Simulation summary

## junction between Ga₀.₃₇₅In₀.₆₂₅P and In₀.₃₁₂₅Al₀.₅₆₂₅Ga₀.₁₂₅As, (001) orientation, at the in-plane lattice constant of In₀.₃₇₅Al₀.₆₂₅As
HSE06 with spin–orbit coupling results
conduction band offset (second layer relative to the first layer): 0.219 eV
valence band offset (first layer relative to the second layer): -0.0969 eV
calculated band gap of the first layer: 1.48 eV
calculated band gap of the second layer: 1.60 eV

## junction between InP and In₀.₇₅Al₀.₂₅As₀.₄₃₇₅P₀.₅₆₂₅, (001) orientation, at the in-plane lattice constant of InP
HSE06 with spin–orbit coupling results
conduction band offset (second layer relative to the first layer): 0.128 eV
valence band offset (first layer relative to the second layer): -0.0969 eV
calculated band gap of the first layer: 1.38 eV
calculated band gap of the second layer: 1.42 eV

## β-Al0.75Ga1.25O3/β-Ga2O3 on β-Al0.75Ga1.25O3(010)
a dielectric-dependent hybrid with spin–orbit coupling results
conduction band offset (second layer relative to the first layer): -0.800 eV
calculated band gap of the first layer: 5.97 eV
calculated band gap of the second layer: 5.20 eV

## junction between Ge₀.₃₇₅Si₀.₆₂₅ and Ge₀.₆₈₇₅Si₀.₃₁₂₅, (001) orientation, at the in-plane lattice constant of Si
HSE06 with spin–orbit coupling results
conduction band offset (second layer relative to the first layer): 0.122 eV
valence band offset (first layer relative to the second layer): -0.327 eV
calculated band gap of the first layer: 0.856 eV
calculated band gap of the second layer: 0.651 eV

## junction between LaInO₃ and Bi₀.₅La₀.₅ScO₃, (001) orientation, at the in-plane lattice constant of LaInO₃
a dielectric-dependent hybrid with spin–orbit coupling results
remark: this method failed a lab check: barrier for electrons
conduction band offset (second layer relative to the first layer): -0.446 eV

## junction between ZnSe₀.₀₆₂₅S₀.₉₃₇₅ and Mg₀.₅Zn₀.₅S, (001) orientation, at the in-plane lattice constant of Zn₀.₈₇₅Cd₀.₁₂₅S
HSE06 with spin–orbit coupling results
conduction band offset (second layer relative to the first layer): 0.146 eV
valence band offset (first layer relative to the second layer): 0.522 eV
calculated band gap of the first layer: 3.22 eV
calculated band gap of the second layer: 3.89 eV

## junction between GaN and Al0.8125In0.1875N, (101̄0) orientation, at the in-plane lattice constant of Al0.8125In0.1875N
HSE06 with spin–orbit coupling results
conduction band offset (second layer relative to the first layer): 0.192 eV
calculated band gap of the first layer: 3.29 eV

## junction between GaAs and Ga0.5625Al0.4375As, (001) orientation, at the in-plane lattice constant of Ga0.5625Al0.4375As
HSE06 with spin–orbit coupling results
conduction band offset (second layer relative to the first layer): 0.358 eV
valence band offset (first layer relative to the second layer): 0.262 eV
calculated band gap of the first layer: 1.29 eV
calculated band gap of the second layer: 1.91 eV

## junction between Ga₀.₇₅In₀.₂₅Sb and Al₀.₉₃₇₅In₀.₀₆₂₅Sb, (001) orientation, at the in-plane lattice constant of InAs
HSE06 with spin–orbit coupling results
conduction band offset (second layer relative to the first layer): 0.495 eV
valence band offset (first layer relative to the second layer): 0.459 eV
calculated band gap of the first layer: 0.411 eV
calculated band gap of the second layer: 1.37 eV

## AlAs/ZnSe on GaAs0.5P0.5(110)
HSE06 with spin–orbit coupling results
remark: this method failed a lab check: barrier for electrons
conduction band offset (second layer relative to the first layer): 0.0933 eV

## Si0.03125Ge0.96875/Si0.96875Sn0.03125 on Si0.25Ge0.75(001)
HSE06 with spin–orbit coupling results
conduction band offset (second layer relative to the first layer): -0.664 eV
valence band offset (first layer relative to the second layer): 0.584 eV
calculated band gap of the first layer: 0.739 eV
calculated band gap of the second layer: 0.659 eV

## junction between β-Al0.5In0.25Ga1.25O3 and β-Ga1.5Al0.5O3, (001) orientation, at the in-plane lattice constant of β-Ga1.5Al0.5O3
a dielectric-dependent hybrid with spin–orbit coupling results
conduction band offset (second layer relative to the first layer): 0.239 eV
calculated band gap of the first layer: 5.24 eV
calculated band gap of the second layer: 5.55 eV

## KNbO3/LaScO3 on KTaO3(001)
a dielectric-dependent hybrid with spin–orbit coupling results
remark: this method failed a lab check: barrier for electrons
conduction band offset (second layer relative to the first layer): 3.24 eV

## junction between Mg₀.₄₃₇₅Zn₀.₅₆₂₅S and ZnSe, (001) orientation, at the in-plane lattice constant of GaAs
HSE06 with spin–orbit coupling results
conduction band offset (second layer relative to the first layer): -0.338 eV
valence band offset (first layer relative to the second layer): -0.922 eV
calculated band gap of the first layer: 3.58 eV
calculated band gap of the second layer: 2.32 eV

## junction between Ca₀.₅Ba₀.₅ZrO₃ and PbZrO₃, (001) orientation, at the in-plane lattice constant of PbZrO₃
a dielectric-dependent hybrid with spin–orbit coupling results
remark: this method failed a lab check: barrier for electrons
conduction band offset (second layer relative to the first layer): -0.845 eV

## junction between GaP and Al₀.₃₇₅Ga₀.₆₂₅As₀.₄₃₇₅P₀.₅₆₂₅, (001) orientation, at the in-plane lattice constant of GaP
HSE06 with spin–orbit coupling results
conduction band offset (second layer relative to the first layer): -0.222 eV
valence band offset (first layer relative to the second layer): -0.136 eV
calculated band gap of the first layer: 2.22 eV
calculated band gap of the second layer: 1.86 eV

## junction between In₀.₃₇₅Al₀.₃₇₅Ga₀.₂₅P₀.₆₈₇₅Sb₀.₃₁₂₅ and InP, (001) orientation, at the in-plane lattice constant of InP
HSE06 with spin–orbit coupling results
conduction band offset (second layer relative to the first layer): -0.548 eV
valence band offset (first layer relative to the second layer): 0.468 eV
calculated band gap of the first layer: 1.46 eV
calculated band gap of the second layer: 1.38 eV

## junction between Ga₀.₆₈₇₅In₀.₃₁₂₅Sb and In₀.₁₂₅Al₀.₆₂₅Ga₀.₂₅Sb, (001) orientation, at the in-plane lattice constant of InAs₀.₃₇₅Sb₀.₆₂₅
HSE06 with spin–orbit coupling results
remark: a layer has next to no gap
conduction band offset (second layer relative to the first layer): 0.678 eV
valence band offset (first layer relative to the second layer): 0.251 eV
calculated band gap of the first layer: 0.0412 eV
calculated band gap of the second layer: 0.971 eV

## junction between GaAs and Ga₀.₃₇₅Al₀.₆₂₅As, (001) orientation, at the in-plane lattice constant of GaAs
HSE06 with spin–orbit coupling results
conduction band offset (second layer relative to the first layer): 0.290 eV
valence band offset (first layer relative to the second layer): 0.361 eV
calculated band gap of the first layer: 1.30 eV
calculated band gap of the second layer: 1.95 eV

## junction between Ca₀.₅Ba₀.₅ZrO₃ and La₀.₅Bi₀.₅In₀.₅Y₀.₅O₃, (001) orientation, at the in-plane lattice constant of La₀.₅Bi₀.₅In₀.₅Y₀.₅O₃
a dielectric-dependent hybrid with spin–orbit coupling results
remark: this method failed a lab check: barrier for electrons
conduction band offset (second layer relative to the first layer): -0.281 eV

## junction between Cd₀.₂₅Mg₀.₇₅S₀.₀₆₂₅Se₀.₉₃₇₅ and Mg₀.₅Cd₀.₅Se, (001) orientation, at the in-plane lattice constant of InP
HSE06 with spin–orbit coupling results
conduction band offset (second layer relative to the first layer): -0.322 eV
valence band offset (first layer relative to the second layer): -0.228 eV
calculated band gap of the first layer: 2.88 eV
calculated band gap of the second layer: 2.33 eV

## junction between Cd₀.₇₅Zn₀.₂₅Se and Cd₀.₁₈₇₅Mg₀.₈₁₂₅S₀.₈₁₂₅Se₀.₁₈₇₅, (001) orientation, at the in-plane lattice constant of InP
HSE06 with spin–orbit coupling results
conduction band offset (second layer relative to the first layer): 0.943 eV
valence band offset (first layer relative to the second layer): 1.06 eV
calculated band gap of the first layer: 1.51 eV
calculated band gap of the second layer: 3.51 eV

## junction between BaTi₀.₇₅Hf₀.₂₅O₃ and Pb₀.₅Sr₀.₅HfO₃, (001) orientation, at the in-plane lattice constant of KTa₀.₇₅Nb₀.₂₅O₃
a dielectric-dependent hybrid with spin–orbit coupling results
remark: this method failed a lab check: barrier for electrons
conduction band offset (second layer relative to the first layer): 1.07 eV

## junction between Hg₀.₃₇₅Cd₀.₄₃₇₅Mg₀.₁₈₇₅S₀.₅₆₂₅Se₀.₂₅Te₀.₁₈₇₅ and Cd₀.₈₁₂₅Hg₀.₁₈₇₅Se, (001) orientation, at the in-plane lattice constant of InP
HSE06 with spin–orbit coupling results
conduction band offset (second layer relative to the first layer): -0.135 eV
valence band offset (first layer relative to the second layer): 0.0359 eV
calculated band gap of the first layer: 1.06 eV
calculated band gap of the second layer: 0.959 eV